Simulation summary

wurtzite ZnO, V(Zn)-Ga(Zn), charge 0, spin 1/2, about C1 symmetry, nucleus: Zn with 4 O at 1.97 to 1.98 Å, 3.55 Å from the atom with the most spin by HSE06 hybrid DFT (remark: the isotropic part lacks core polarization) -> principal component of A(⁶⁷Zn) with the smallest absolute value -1.58 MHz, intermediate-magnitude principal value of the ⁶⁷Zn hyperfine tensor -1.78 MHz, ⁶⁷Zn principal hyperfine coupling constant (largest in magnitude) -1.99 MHz